Calculated properties

| formula | symmetry | system | theory | remark | result |
|---|---|---|---|---|---|
| an extra Sn atom in hydrogenated amorphous silicon carbide (SiC:H) with 42% H | - | mean over cells' lowest sites | r2SCAN+rVV10 on r2SCAN geometries | not checked against measurements; the glass is a bond-switching model | transition level above valence band (+1/0) 0.24 eV |
| periclase (MgO) | - | Na–N defect pair (Na<sub>Mg</sub>–N<sub>O</sub>), charge 0, spin 1, about C2v symmetry, nucleus: Mg with 5 O at 1.99 to 2.09 Å and 1 N at 2.19 Å, 2.19 Å from the atom with the most spin | DD-PBE0 on HSE06 geometries | the isotropic part lacks core polarization | isotropic ²⁵Mg hyperfine coupling a 0.41 MHz; axial ²⁵Mg hyperfine coupling b (A∥ = a + 2b) -0.98 MHz |
| a-In-Zn-O (cation ratio In:Zn = 2:1) | - | In atom (bonded to 5 O at 2.11 to 2.30 Å), pristine, quenched model 3 | HSE06 on r2SCAN geometries | such values missed their lab check, which had only other elements; a learned potential made the glass | quadrupole coupling C_Q of ¹¹⁵In -72 MHz |
| tetragonal SrTiO3 | I4/mcm | Co on Ti's site, charge +1, spin 1, about C1 symmetry | DD-PBE0 on HSE06 geometries | a lower, rearranged state exists; some of the distortion may be the host's own | net spin on all the Co atoms 1.55 electrons; net spin on all the O atoms 0.45 electrons; net spin on all the Sr atoms 0.02 electrons; net spin on all the Ti atoms -0.01 electrons |